First-principles data

Formula	Space group	System	Method	Remark	Substitutional energy [eV]
B2 PdAl	-	W substitutional on Pd (W_Pd), substituted fraction x = 1/16	r2SCAN	doubtful	2.32
Ba2SrS3	No. 164	Ca substitutional on Ba (Ca_Ba), substituted fraction x = 1/18	PBEsol	-	0.23